Simulation summary

Q: What does DD-RSH-CAM give for an Y atom occupying a Zn lattice site (Y_{Zn}) in ZnSe (zinc(II) selenide)?
A: The nearest-neighbour Y–Se distance, charge state +1 is 2.66 Å and the distance of the Y atom from the lattice site, charge +1 is 0.12 Å.